First-principles data

| crystal | space group | case | theory | remark | result |
|---|---|---|---|---|---|
| Au8Cu | No. 139 | - | PBEsol | - | electronic density of states near the Fermi level (within about 0.2 eV) 0.263 states/eV per atom |
| CoNi5Cu10 | No. 65 | - | PET-OMat-S (machine-learned potential) | - | compression modulus 165 GPa |
| HfTiGe | No. 189 | (10-10)-oriented surface, d_slab = 18.2 Å | PBEsol | - | surface energy σ 2.46 J/m^2 |
| Ca2Ir2Ni | No. 71 | - | r2SCAN+rVV10 | - | electronic density of states near the Fermi level (within about 0.2 eV) 0.497 states/eV per atom |
| V2Mn3Ru3 | No. 160 | neutral vacancy on the Mn sublattice (v_{Mn}) (next to 1 Mn, 7 Ru and 6 V), 32 atoms per supercell, pure elements as reference | r2SCAN+rVV10 | doubtful | ΔEf 1.93 eV |
| Au3Ag7In2 | No. 156 | neutral vacancy on the In sublattice (V_{In}) (next to 6 Ag and 6 In), supercell of 48 atoms | PBEsol | - | electronic density of states near the Fermi level (within about 0.4 eV) 0.300 states/eV per atom |
| CaAuAgIn | No. 216 | (110)-oriented surface, d_slab = 4.9 Å | optB88-vdW | - | electronic density of states near the Fermi level (within about 0.2 eV) 0.581 states/eV per atom |
| MgCrO3 | No. 148 | (10-11)-oriented surface, d_slab = 8.2 Å | LDA | - | VBM depth below vacuum 4.29 eV |